Within HISS, Ti_{i} in monoclinic hafnium oxide (space group P2_1/c) (total magnetic moment 0 μB for q = 0 and 1 μB for q = -1) (remark: the spin is unsure; a lower electronic state was found; from an extrapolated curve; such values missed their lab check) is found to have an E(q = -1, Req of q = 0) − E(q = -1, Req of q = -1) of 1.22 eV and a Huang–Rhys factor for lattice relaxation after the charge-state change 0 → -1, evaluated in charge state -1 of 44.